Relaxed structures from a DFT study of Al(CH3)2 adsorbed on Al-terminated Al3Ti(110) precovered with 8.6 CH3 per nm²

They can include metastable forms and reference structures, such as a clean host or a free molecule. Learned potentials proposed many of the starting structures, and made any amorphous part.

A slab (Al67C14H42Ti18), relaxed in rev-vdW-DF2 with the first 48 atoms held:
141
Lattice="10.842 0 0 -2.7105 12.9145 0 0 0 25" pbc="T T F"
Al 1.355 2.152 6
Al 4.066 2.152 6
Al 6.776 2.152 6
Al 9.487 2.152 6
Al -1.355 6.457 6
Al 1.355 6.457 6
Al 4.066 6.457 6
Al 6.776 6.457 6
Al -1.355 10.762 6
Al 1.355 10.762 6
Al 4.066 10.762 6
Al 6.776 10.762 6
Al 0 0 7.355
Ti 2.711 0 7.355
Al 5.421 0 7.355
Ti 8.132 0 7.355
Ti 0 4.305 7.355
Al 2.71 4.305 7.355
Ti 5.421 4.305 7.355
Al 8.132 4.305 7.355
Al 0 8.61 7.355
Ti 2.711 8.61 7.355
Al 5.421 8.61 7.355
Ti 8.131 8.61 7.355
Al 1.355 2.152 8.71
Al 4.066 2.152 8.71
Al 6.776 2.152 8.71
Al 9.487 2.152 8.71
Al -1.355 6.457 8.71
Al 1.355 6.457 8.71
Al 4.066 6.457 8.71
Al 6.776 6.457 8.71
Al -1.355 10.762 8.71
Al 1.355 10.762 8.71
Al 4.066 10.762 8.71
Al 6.776 10.762 8.71
Ti 0 0 10.066
Al 2.711 0 10.066
Ti 5.421 0 10.066
Al 8.132 0 10.066
Al 0 4.305 10.066
Ti 2.71 4.305 10.066
Al 5.421 4.305 10.066
Ti 8.132 4.305 10.066
Ti 0 8.61 10.066
Al 2.711 8.61 10.066
Ti 5.421 8.61 10.066
Al 8.131 8.61 10.066
Al 9.467 6.447 11.307
Al 4.048 6.492 11.437
Al -1.36 10.744 11.402
Al 4.09 10.734 11.423
Al 1.357 10.76 11.39
Al 6.773 10.771 11.382
Al 1.379 2.143 11.452
Al 4.087 2.139 11.516
Al 6.798 2.143 11.45
Al 9.495 2.126 11.485
Al 1.331 6.487 11.537
Al 6.764 6.47 11.463
Ti -0.07 4.305 12.681
Ti 5.392 4.337 12.685
Ti 0.031 12.852 12.741
Al 2.862 12.883 12.744
Al 8.053 4.25 12.822
Al 2.683 4.256 12.834
Ti 8.087 8.603 12.833
Al -0.102 8.657 12.779
Ti 2.639 8.666 12.806
Al -2.596 12.868 12.754
Ti 5.486 12.881 12.758
Al 5.346 8.594 12.986
Al -1.362 6.506 13.873
Al 6.723 10.719 14.005
Al 1.307 10.824 14.03
Al 1.103 2.289 14.155
Al 6.578 2.293 14.167
Al 3.995 6.529 14.209
Al -1.444 10.733 14.197
Al 4.033 10.786 14.206
Al 6.748 6.294 14.293
Al 1.216 5.812 14.485
H 3.162 0.664 14.624
H 8.698 0.447 14.791
Al 9.709 3.709 14.942
H 2.13 8.36 14.916
C 1.099 12.711 14.924
Al 4.458 3.833 15.01
H 4.795 0.227 15.134
C 6.595 12.473 15.113
C 1.426 9.183 15.22
H 0.458 8.707 15.414
H 7.593 12.859 15.356
Al 8.013 8.61 15.704
H 0.667 12.412 15.891
C 6.727 1.783 16.114
C 1.375 1.961 16.119
H 6.113 12.163 16.053
C 4.136 7.047 16.167
H 4.987 7.732 16.246
H 1.844 9.53 16.177
C -1.266 11.12 16.194
C 3.704 11.06 16.198
H 7.628 1.201 16.342
C 7.065 5.885 16.264
H -1.304 12.213 16.302
H 5.867 1.168 16.419
H 2.31 1.452 16.379
H 5.656 9.704 16.447
H 2.729 11.516 16.417
H 0.548 1.35 16.512
H 6.543 4.936 16.456
H 8.12 5.72 16.512
C 1.281 5.918 16.477
H 3.244 7.593 16.493
H -0.317 10.763 16.619
H 1.355 2.913 16.666
H -0.916 7.019 16.678
H 3.739 10.099 16.733
H 4.453 11.717 16.66
H 6.734 2.666 16.766
H -2.062 10.727 16.837
C 9.402 3.369 16.868
C 4.129 3.517 16.936
H 0.401 5.414 16.899
H 2.175 5.418 16.864
H 4.302 6.219 16.868
H 1.284 6.944 16.863
C 6.611 9.412 16.893
H 6.67 6.608 16.99
C -1.467 7.915 16.988
H 9.393 2.285 17.053
H 4.161 2.441 17.16
H 8.47 3.786 17.264
H 3.176 3.905 17.313
H -0.72 8.669 17.275
H -0.605 3.786 17.449
H 7.001 10.293 17.427
H 4.936 3.993 17.515
H 6.379 8.665 17.672
H 8.816 7.644 17.901

A slab (Al67C14H42Ti18), relaxed in rev-vdW-DF2 with the first 48 atoms held:
141
Lattice="10.842 0 0 -2.7105 12.9145 0 0 0 25" pbc="T T F"
Al 1.355 2.152 6
Al 4.066 2.152 6
Al 6.776 2.152 6
Al 9.487 2.152 6
Al -1.355 6.457 6
Al 1.355 6.457 6
Al 4.066 6.457 6
Al 6.776 6.457 6
Al -1.355 10.762 6
Al 1.355 10.762 6
Al 4.066 10.762 6
Al 6.776 10.762 6
Al 0 0 7.355
Ti 2.711 0 7.355
Al 5.421 0 7.355
Ti 8.132 0 7.355
Ti 0 4.305 7.355
Al 2.71 4.305 7.355
Ti 5.421 4.305 7.355
Al 8.132 4.305 7.355
Al 0 8.61 7.355
Ti 2.711 8.61 7.355
Al 5.421 8.61 7.355
Ti 8.131 8.61 7.355
Al 1.355 2.152 8.71
Al 4.066 2.152 8.71
Al 6.776 2.152 8.71
Al 9.487 2.152 8.71
Al -1.355 6.457 8.71
Al 1.355 6.457 8.71
Al 4.066 6.457 8.71
Al 6.776 6.457 8.71
Al -1.355 10.762 8.71
Al 1.355 10.762 8.71
Al 4.066 10.762 8.71
Al 6.776 10.762 8.71
Ti 0 0 10.066
Al 2.711 0 10.066
Ti 5.421 0 10.066
Al 8.132 0 10.066
Al 0 4.305 10.066
Ti 2.71 4.305 10.066
Al 5.421 4.305 10.066
Ti 8.132 4.305 10.066
Ti 0 8.61 10.066
Al 2.711 8.61 10.066
Ti 5.421 8.61 10.066
Al 8.131 8.61 10.066
Al 9.467 6.447 11.307
Al 4.048 6.492 11.437
Al -1.36 10.744 11.402
Al 4.09 10.734 11.422
Al 1.358 10.76 11.39
Al 6.773 10.77 11.382
Al 1.379 2.143 11.452
Al 4.088 2.138 11.516
Al 6.798 2.143 11.45
Al 9.495 2.125 11.485
Al 1.332 6.487 11.537
Al 6.764 6.47 11.464
Ti -0.069 4.305 12.681
Ti 5.392 4.336 12.685
Ti 0.032 12.851 12.741
Al 2.863 12.883 12.744
Al 8.054 4.249 12.822
Al 2.684 4.255 12.834
Ti 8.087 8.602 12.834
Al -0.101 8.656 12.779
Ti 2.639 8.665 12.805
Al -2.595 12.868 12.754
Ti 5.487 12.88 12.758
Al 5.347 8.593 12.985
Al -1.361 6.505 13.873
Al 6.724 10.718 14.006
Al 1.308 10.822 14.03
Al 1.105 2.288 14.155
Al 6.58 2.292 14.167
Al 3.996 6.528 14.207
Al -1.442 10.731 14.196
Al 4.035 10.784 14.205
Al 6.749 6.292 14.294
Al 1.218 5.81 14.485
H 3.165 0.662 14.625
H 8.7 0.442 14.796
Al 9.71 3.706 14.941
H 2.13 8.356 14.912
C 1.102 12.709 14.924
Al 4.461 3.833 15.01
H 4.799 0.225 15.133
C 6.598 12.469 15.117
C 1.429 9.181 15.218
H 0.46 8.706 15.413
H 7.596 12.857 15.358
Al 8.015 8.607 15.706
H 0.671 12.41 15.891
C 6.729 1.781 16.114
C 1.38 1.961 16.118
H 6.119 12.158 16.057
C 4.142 7.054 16.162
H 4.989 7.743 16.235
H 1.849 9.526 16.174
C -1.262 11.119 16.192
C 3.706 11.058 16.197
H 7.633 1.203 16.342
C 7.068 5.879 16.263
H -1.297 12.212 16.3
H 5.873 1.161 16.417
H 2.318 1.456 16.378
H 2.729 11.508 16.418
H 0.556 1.345 16.511
H 6.552 4.925 16.451
H 8.123 5.72 16.512
C 1.29 5.916 16.477
H 3.249 7.597 16.49
H 5.671 9.723 16.463
H -0.314 10.76 16.617
H 1.355 2.913 16.666
H -0.908 7.016 16.672
H 3.747 10.097 16.732
H 4.452 11.719 16.657
H 6.731 2.663 16.767
H -2.058 10.727 16.835
C 9.404 3.367 16.867
C 4.132 3.519 16.937
H 0.415 5.407 16.903
H 2.188 5.422 16.86
H 4.314 6.229 16.865
H 1.288 6.942 16.863
C 6.62 9.406 16.904
H 6.667 6.597 16.991
C -1.462 7.909 16.985
H 9.403 2.282 17.054
H 4.174 2.444 17.164
H 8.47 3.778 17.262
H 3.176 3.898 17.312
H -0.718 8.665 17.275
H -0.605 3.789 17.448
H 4.935 4.003 17.516
H 7.025 10.272 17.453
H 6.376 8.65 17.67
H 8.822 7.634 17.897

A slab (Al66C12H36Ti18), relaxed in rev-vdW-DF2 with the first 48 atoms held:
132
Lattice="10.842 0 0 -2.7105 12.9145 0 0 0 25" pbc="T T F"
Al 1.355 2.152 6
Al 4.066 2.152 6
Al 6.776 2.152 6
Al 9.487 2.152 6
Al -1.355 6.457 6
Al 1.355 6.457 6
Al 4.066 6.457 6
Al 6.776 6.457 6
Al -1.355 10.762 6
Al 1.355 10.762 6
Al 4.066 10.762 6
Al 6.776 10.762 6
Al 0 0 7.355
Ti 2.711 0 7.355
Al 5.421 0 7.355
Ti 8.132 0 7.355
Ti 0 4.305 7.355
Al 2.71 4.305 7.355
Ti 5.421 4.305 7.355
Al 8.132 4.305 7.355
Al 0 8.61 7.355
Ti 2.711 8.61 7.355
Al 5.421 8.61 7.355
Ti 8.131 8.61 7.355
Al 1.355 2.152 8.71
Al 4.066 2.152 8.71
Al 6.776 2.152 8.71
Al 9.487 2.152 8.71
Al -1.355 6.457 8.71
Al 1.355 6.457 8.71
Al 4.066 6.457 8.71
Al 6.776 6.457 8.71
Al -1.355 10.762 8.71
Al 1.355 10.762 8.71
Al 4.066 10.762 8.71
Al 6.776 10.762 8.71
Ti 0 0 10.066
Al 2.711 0 10.066
Ti 5.421 0 10.066
Al 8.132 0 10.066
Al 0 4.305 10.066
Ti 2.71 4.305 10.066
Al 5.421 4.305 10.066
Ti 8.132 4.305 10.066
Ti 0 8.61 10.066
Al 2.711 8.61 10.066
Ti 5.421 8.61 10.066
Al 8.131 8.61 10.066
Al 6.789 2.097 11.338
Al 4.061 2.147 11.408
Al 1.326 2.167 11.445
Al 1.411 6.441 11.444
Al 6.757 6.426 11.355
Al -1.34 6.478 11.408
Al -1.346 10.807 11.357
Al 4.014 10.777 11.428
Al 6.752 10.775 11.42
Al 9.467 2.156 11.601
Al 4.099 6.436 11.59
Al 1.331 10.78 11.57
Ti 0.019 4.373 12.689
Ti 2.707 8.598 12.735
Ti 8.131 8.634 12.749
Ti 5.349 12.869 12.749
Ti 2.634 0.043 12.771
Al 5.368 0.087 12.798
Ti 5.507 4.245 12.756
Al 8.168 4.418 12.83
Al -0.018 8.482 12.833
Al 8.083 12.853 12.835
Al 2.743 4.187 12.864
Al 5.445 8.773 12.857
Al 6.928 2.215 13.896
Al 6.65 6.557 13.934
Al -1.256 10.666 13.938
Al 4.119 2.147 14.209
Al 1.142 2.25 14.192
Al 1.511 6.303 14.245
Al 9.468 6.534 14.23
Al 3.797 10.808 14.178
Al 6.836 10.778 14.248
H 2.708 0.087 14.807
H 5.37 4.287 14.826
H 5.541 12.894 14.825
Al 3.944 7.917 14.9
Al 1.466 9.228 14.918
Al 9.86 3.851 14.987
C 8.041 1.06 15.088
C -0.143 11.907 15.077
C 5.613 5.343 15.16
H 9.02 1.46 15.375
H 0.853 11.595 15.415
H 4.67 5.689 15.603
H 7.431 0.957 16
H 6.31 5.161 15.998
H -0.784 11.989 15.974
C 3.539 11.387 16.108
H 2.909 12.292 16.119
C 0.991 1.814 16.171
C 4.348 2.128 16.217
C 1.792 5.806 16.195
C 9.089 6.919 16.189
H 2.676 5.152 16.287
H 8.836 7.991 16.252
C 7.028 10.872 16.256
H 0.106 1.188 16.374
H 1.869 1.246 16.504
H 5.385 2.355 16.515
H 0.929 5.209 16.534
H 4.51 11.657 16.547
H 8.229 6.357 16.581
H 8.028 10.54 16.578
H 6.88 11.9 16.626
H 4.084 1.154 16.657
H 3.703 2.891 16.683
H 0.929 2.708 16.812
C 9.126 3.699 16.822
H 8.046 3.92 16.834
H -0.894 6.721 16.849
H 5.675 7.9 16.825
C 4.576 7.956 16.781
C 0.914 9.276 16.823
H 6.296 10.221 16.758
H 3.078 10.652 16.779
H 1.908 6.636 16.907
H -0.05 8.773 16.973
H 9.269 2.695 17.244
H 0.826 10.302 17.208
H 4.268 8.886 17.282
H 4.175 7.113 17.364
H 1.661 8.756 17.444
H 9.616 4.418 17.495
